| crystal | symmetry | theory | net magnetic moment [μB/atom] |
|---|---|---|---|
| K4TiSiAs4 | I222 | r2SCAN+rVV10 | 0.0 |
| LiAlSi2C3 | P63/mmc | DFT (r2SCAN) | 0.0 |